## C15H9F5N2O2 (P-1, No. 2)
HSE results
computed band gap: 4.1 eV